DFT results

Calculations on AcSI (space group R-3m) (temperature: 600 K) with r2SCAN+rVV10 yield a median speed (heat carriers along the best direction) of 1.2 km/s and a median lifetime (heat carriers along the best direction) of 9.9 ps.
Calculations on melilite-type ZnBa2Ge2O7 (temperature: 300 K) with r²SCAN yield a lattice thermal conductivity within one 100 nm grain (a) of 1.6 W/(m K), a lattice thermal conductivity within one 100 nm grain (b) of 1.6 W/(m K) and a lattice thermal conductivity within one 100 nm grain (c) of 1.4 W/(m K).